Crystal, Symmetry, Theory, net magnetization [μB per atom]
K2PuAl2Sb4, C2/m, r²SCAN+rVV10, 0.0
Cl2F4IrRb2, "C2/m, No. 12", DFT (r2SCAN), 0.0
MgMnTaO6, P42nm, r²SCAN+U, 0.2
FNa2NiO4P, "P21/c, No. 14", r²SCAN+U, 0.2
intermetallic Sc6MnRu5, "Immm, No. 71", DFT (r2SCAN), 0.0
intermetallic La5Pt2, "C2/c, No. 15", DFT (r2SCAN), 0.1
intermetallic Sc6MnPt5, "Immm, No. 71", DFT (r2SCAN), 0.0
intermetallic Y8ZnAl2, "C2/m, No. 12", DFT (r2SCAN), 0.1